compound; method; remark; E_c − E_F at the interface [eV]; E_F − E_v at the interface [eV]
P63/mcm Zr5Al3C(10-10) on I41/amd TiO2(112); r2SCAN+rVV10 with HSE06 band edges; this method failed a lab check: a barrier's change between two metals on one substrate; 0.18; 3.41
CdSe(000-1)–ZrTe3 interface; r2SCAN with HSE06 band edges; this method failed its lab check; 0.41; 1.01